When FeRuO4 (iron ruthenium oxide) (P21/c) is calculated with r²SCAN+U, the magnetic moment is 0.00 μB per atom.